TiTa<sub>2</sub>Mn (P4/mmm) / DFT-HSE06 / θ<sub>D</sub>^el: 388.4 K